{"compound": "Nb2V3Fe", "space_group": "R-3m, #166", "system": "under biaxial strain of +1.6% in the (0001) plane, other dimensions fixed", "method": "SCAN+rVV10", "calculated bandgap [eV]": 0.0}
{"compound": "TiNb", "space_group": "Pmm2, #25", "method": "HISS", "remark": "doubtful: it relaxed to a cell whose proportions differ from the given one's by over 8%", "calculated bandgap [eV]": 0.0}
{"compound": "Ir3Ni", "space_group": "P4/mmm", "method": "DFT-HSE06", "calculated bandgap [eV]": 0.0}
{"compound": "MnCoAl", "space_group": "I4mm, #107", "method": "PBEsol+DMFT", "calculated bandgap [eV]": 0.0}
{"compound": "Be2HgZnSeTe3", "space_group": "Pmm2, #25", "method": "DFT-HSE06", "calculated bandgap [eV]": 1.8}
{"compound": "C14H8N2Se3", "space_group": "Pca21, #29", "system": "at a pressure of 8 GPa", "method": "HSE06+D3", "calculated bandgap [eV]": 1.7}
{"compound": "Ca3HfCrO7", "space_group": "I4mm, #107", "method": "WC", "calculated bandgap [eV]": 0.0}
{"compound": "YCuW2O8", "space_group": "P-1, #2", "method": "SCAN+rVV10", "calculated bandgap [eV]": 1.4}
{"compound": "In5AlP2As4", "space_group": "P4mm, #99", "method": "DFT-HSE06", "calculated bandgap [eV]": 0.0}
{"compound": "RuCrCoGa", "space_group": "F-43m, #216", "method": "DFT-PBEsol", "calculated bandgap [eV]": 0.0}
{"compound": "Mg2ZnCdO4", "space_group": "P1, #1", "system": "P1 site ordering", "method": "B1WC", "calculated bandgap [eV]": 3.0}
{"compound": "Mn3In2Si", "space_group": "Cmmm, #65", "method": "HSEsol", "calculated bandgap [eV]": 0.0}
{"compound": "FePSe", "space_group": "P21/c, #14", "system": "uniaxial [001] strain of +0.75%", "method": "DFT-HSE06", "calculated bandgap [eV]": 1.1}
{"compound": "Mg3La4Ge", "space_group": "P4/mmm, #123", "system": "(110) plane strained biaxially by +1.5%", "method": "DFT-HSE06", "calculated bandgap [eV]": 0.0}
{"compound": "Mg2SnS4", "space_group": "I-42m, #121", "measured": "Mg2SnS4 (orthorhombic, Pnma): band gap = 2.05 eV (approximate)", "method": "DFT-HSE06", "calculated bandgap [eV]": 3.7}
{"compound": "Ta2Pt2AlIn", "space_group": "P-4m2, #115", "method": "DFT (LDA)", "calculated bandgap [eV]": 0.7}
{"compound": "SrB2PtO6", "space_group": "R-3, #148", "system": "(0001) plane strained biaxially by -2.4%", "method": "DFT (LDA)", "calculated bandgap [eV]": 2.4}
{"compound": "fluorine (F)", "space_group": "Cmce, #64", "method": "HSE06+D3", "calculated bandgap [eV]": 6.6}
{"compound": "AgGaSO", "space_group": "P1, #1", "system": "ordered P1 structure with 60% unlike-atom pairs", "method": "B1WC", "remark": "doubtful: a label or description may not fit the structure that was computed", "calculated bandgap [eV]": 1.7}
{"compound": "CTe2", "space_group": "Pbcn", "method": "HSE06+D3(BJ)", "calculated bandgap [eV]": 0.9}
{"compound": "Pt4Ag3Sn", "space_group": "I4/mmm, #139", "system": "under biaxial strain of +2.4% in the (110) plane, other dimensions fixed", "method": "DFT-HSE06", "calculated bandgap [eV]": 0.0}
{"compound": "C14H10N4S4", "space_group": "P-1, #2", "system": "at a pressure of 1 GPa", "method": "HISS", "calculated bandgap [eV]": 0.0}
{"compound": "Zr2N2Te", "space_group": "Immm, #71", "method": "r²SCANh", "calculated bandgap [eV]": 1.2}
{"compound": "RbLi2BrCl2", "space_group": "Immm, #71", "system": "uniaxial strain ∥ [010]: +1.6%, transverse dimensions constant", "method": "DFT-HSE06", "calculated bandgap [eV]": 6.0}